HSE gives Si dangling bond back-bonded to two Si and one O near the interface of the HfO2/SiO2/Si(001) stack (0.5 Å into the Si from interface 4, the lower (001) face of Si against SiO2) (remark: one site in one model; shallow levels aren't counted) a q(E_F = E_VBM), Si of 1 e and a stable charge state with the Fermi level at the conduction band minimum of Si of -1 e. TASK predicts that Si3N4/Si(111) interface with a nearby nitrogen vacancy (1.2 Å into the amorphous Si3N4 from interface 2, at a site bonded to 3 Si) (remark: one site in one model; shallow levels aren't counted) has a q(E_F = E_VBM), Si of 1 e and a stable charge state with the Fermi level at the conduction band minimum of Si of -1 e. HSE gives a Si dangling bond (backed by three Si, a model of the Pb1 centre) with added O near the interface of Si(001)/SiO2 interface (0.7 Å into the Si from interface 2) (remark: one site in one model; shallow levels aren't counted; a lower structure may be missing; the passivant also bonds to other atoms; the defect moves or rebonds away from this site; a nearby site is lower) a q(E_F = E_VBM), Si of 1 e and a stable charge state with the Fermi level at the conduction band minimum of Si of 0.00 e. HSE gives a Si dangling bond (backed by three Si, a model of the Pb1 centre) with added O near the interface of Si(001)/Si4O5N2 interface (1.1 Å into the Si from interface 2) (remark: one site in one model; shallow levels aren't counted; a lower structure may be missing; the passivant also bonds to other atoms; a nearby site is lower; a lower state of another sort isn't counted; includes a wider rearrangement of the stack) a q(E_F = E_VBM), Si of 1 e and a stable charge state with the Fermi level at the conduction band minimum of Si of -1 e.